First-principles data

We ran r2SCAN+U shifted to the HSE06 gap on tetragonal Sr2MnTeO6 in I4/m and found that its computed offset of the absorption onset above the band gap is 0.89 eV, its lowest photon energy with direct absorption coefficient α_dir ≥ 10 μm⁻¹ is 4.14 eV, its coefficient of direct absorption for 589 nm light is 0.00 per μm and its limiting efficiency of a 0.5-micrometre-thick solar cell based on the direct absorption spectrum is 3.3 %.

We ran r2SCAN shifted to the HSE06 gap on monoclinic HfTiCo2Sb2 in Pm and found that its computed offset of the absorption onset above the band gap is 0.57 eV, its lowest photon energy with direct absorption coefficient α_dir ≥ 10 μm⁻¹ is 2.15 eV, its coefficient of direct absorption for 589 nm light is 4.0 per μm and its limiting efficiency of a 0.5-micrometre-thick solar cell based on the direct absorption spectrum is 17.4 %.

When trigonal Ba3Ta2VO9 in P-3m1 is calculated with r2SCAN+U shifted to the HSE06 gap, the computed offset of the absorption onset above the band gap is 0.43 eV, the lowest photon energy with direct absorption coefficient α_dir ≥ 10 μm⁻¹ is 2.48 eV, the coefficient of direct absorption for 589 nm light is 0.00 per μm and the limiting efficiency of a 0.5-micrometre-thick solar cell based on the direct absorption spectrum is 12.5 %.

When hexagonal KNbSe2 in P63/mmc is calculated with r2SCAN shifted to the HSE06 gap, the computed offset of the absorption onset above the band gap is 0.18 eV, the lowest photon energy with direct absorption coefficient α_dir ≥ 10 μm⁻¹ is 1.41 eV, the coefficient of direct absorption for 589 nm light is 30 per μm and the limiting efficiency of a 0.5-micrometre-thick solar cell based on the direct absorption spectrum is 28.1 %.

When orthorhombic BaDy2Se4 in Pnma is calculated with r2SCAN+rVV10 shifted to the HSE06 gap (remark: 4f levels left out), the computed offset of the absorption onset above the band gap is 0.79 eV, the lowest photon energy with direct absorption coefficient α_dir ≥ 10 μm⁻¹ is 3.52 eV, the coefficient of direct absorption for 589 nm light is 0.00 per μm and the limiting efficiency of a 0.5-micrometre-thick solar cell based on the direct absorption spectrum is 6.3 %.

We ran r2SCAN+rVV10 shifted to the HSE06 gap on PdIrSe6 in P-1 and found that its computed offset of the absorption onset above the band gap is 0.23 eV, its lowest photon energy with direct absorption coefficient α_dir ≥ 10 μm⁻¹ is 1.06 eV, its coefficient of direct absorption for 589 nm light is 11 per μm and its limiting efficiency of a 0.5-micrometre-thick solar cell based on the direct absorption spectrum is 22.0 %.

When monoclinic TlNpBr6 in C2/m is calculated with r2SCAN+rVV10 shifted to the HSE06 gap, the computed offset of the absorption onset above the band gap is 0.46 eV, the lowest photon energy with direct absorption coefficient α_dir ≥ 10 μm⁻¹ is 2.37 eV, the coefficient of direct absorption for 589 nm light is 0.52 per μm and the limiting efficiency of a 0.5-micrometre-thick solar cell based on the direct absorption spectrum is 17.9 %.

When triclinic Ce4MgTi3O12 in P-1 is calculated with r2SCAN+U shifted to the HSE06 gap, the computed offset of the absorption onset above the band gap is 0.14 eV, the lowest photon energy with direct absorption coefficient α_dir ≥ 10 μm⁻¹ is 1.75 eV, the coefficient of direct absorption for 589 nm light is 13 per μm and the limiting efficiency of a 0.5-micrometre-thick solar cell based on the direct absorption spectrum is 27.7 %.

We ran r2SCAN shifted to the HSE06 gap on monoclinic calcium magnesium silicide in P21/m and found that its computed offset of the absorption onset above the band gap is 0.59 eV, its lowest photon energy with direct absorption coefficient α_dir ≥ 10 μm⁻¹ is 1.63 eV, its coefficient of direct absorption for 589 nm light is 54 per μm and its limiting efficiency of a 0.5-micrometre-thick solar cell based on the direct absorption spectrum is 8.8 %.

We ran r2SCAN shifted to the HSE06 gap on tetragonal GdNpO4 in P4/mmm and found that its computed offset of the absorption onset above the band gap is 0.54 eV, its lowest photon energy with direct absorption coefficient α_dir ≥ 10 μm⁻¹ is 2.69 eV, its coefficient of direct absorption for 589 nm light is 0.00 per μm and its limiting efficiency of a 0.5-micrometre-thick solar cell based on the direct absorption spectrum is 10.3 %.

We ran r2SCAN shifted to the HSE06 gap on YAgZrS4 in Imma and found that its computed offset of the absorption onset above the band gap is 0.28 eV, its lowest photon energy with direct absorption coefficient α_dir ≥ 10 μm⁻¹ is 2.98 eV, its coefficient of direct absorption for 589 nm light is 3.5 per μm and its limiting efficiency of a 0.5-micrometre-thick solar cell based on the direct absorption spectrum is 23.3 %.

When rhombohedral Sr3U4N9 in R3 is calculated with r2SCAN shifted to the HSE06 gap, the computed offset of the absorption onset above the band gap is 0.10 eV, the lowest photon energy with direct absorption coefficient α_dir ≥ 10 μm⁻¹ is 1.22 eV, the coefficient of direct absorption for 589 nm light is 5.3 per μm and the limiting efficiency of a 0.5-micrometre-thick solar cell based on the direct absorption spectrum is 29.5 %.

We ran r2SCAN+U shifted to the HSE06 gap on CaFe2NpO6 in P1 and found that its computed offset of the absorption onset above the band gap is 0.43 eV, its lowest photon energy with direct absorption coefficient α_dir ≥ 10 μm⁻¹ is 1.93 eV, its coefficient of direct absorption for 589 nm light is 11 per μm and its limiting efficiency of a 0.5-micrometre-thick solar cell based on the direct absorption spectrum is 19.5 %.

We ran r2SCAN shifted to the HSE06 gap on double perovskite NaLa2IrO6 and found that its computed offset of the absorption onset above the band gap is 0.05 eV, its lowest photon energy with direct absorption coefficient α_dir ≥ 10 μm⁻¹ is 1.74 eV, its coefficient of direct absorption for 589 nm light is 10 per μm and its limiting efficiency of a 0.5-micrometre-thick solar cell based on the direct absorption spectrum is 23.1 %.

We ran r2SCAN shifted to the HSE06 gap on Ti2VSe4 in Cm and found that its computed offset of the absorption onset above the band gap is 0.36 eV, its lowest photon energy with direct absorption coefficient α_dir ≥ 10 μm⁻¹ is 1.27 eV, its coefficient of direct absorption for 589 nm light is 42 per μm and its limiting efficiency of a 0.5-micrometre-thick solar cell based on the direct absorption spectrum is 20.3 %.

We ran r2SCAN+rVV10 shifted to the HSE06 gap on monoclinic RbLiZrTe3 in P21/m and found that its computed offset of the absorption onset above the band gap is 0.18 eV, its lowest photon energy with direct absorption coefficient α_dir ≥ 10 μm⁻¹ is 1.34 eV, its coefficient of direct absorption for 589 nm light is 13 per μm and its limiting efficiency of a 0.5-micrometre-thick solar cell based on the direct absorption spectrum is 26.6 %.